the transition state for diffusion of H into the Al-terminated θ-CuAl2(001) surface (the most weakly bound atom of an adsorbed layer of 9.6 H atoms/nm² (7 per cell), with the others left on the surface, between its most stable site on the surface and that up to 2.15 Å deep) was studied in rev-vdW-DF2 (remark: the saddle leads to a state with another adatom moved), where its vertical position of H above the clean surface's outermost atoms equals -0.90 Å, its H–Al NN distance equals 1.92 Å, its distance between H and its nearest H neighbour in the adsorbed layer equals 2.86 Å and its Bader charge on H equals -1.02 e.
the atomic H adsorbate on the Ir(100) slab (H at its most stable site, 1.7 atoms/nm²) was studied in rev-vdW-DF2 (remark: the real surface reconstructs, unlike this one; not fully relaxed), where its vertical position of H above the clean surface's outermost atoms equals 1.20 Å, its H–Ir NN distance equals 1.81 Å and its Bader charge on H equals -0.12 e.
an interstitial hydrogen impurity just beneath the (111) face of copper (areal hydrogen concentration 2.0 nm⁻², lowest-energy configuration with the atom in the first 2.15 Å below the surface) was studied in rev-vdW-DF2, where its vertical position of H above the clean surface's outermost atoms equals -0.83 Å, its H–Cu NN distance equals 1.76 Å and its Bader charge on H equals -0.22 e.